Calculated properties

- ordered Sc₀.₁₂₅Al₀.₈₇₅N (space group #8), W_{Al}, an ordered alloy, on the 2a site with 4 N neighbours at a mean 1.91 Å: DFT-r2SCAN nearest-neighbour distance d_NN of W (neighbour: N), charge -2 2.05 angstrom, magnitude of the W displacement from its lattice site for defect charge -2 0.33 angstrom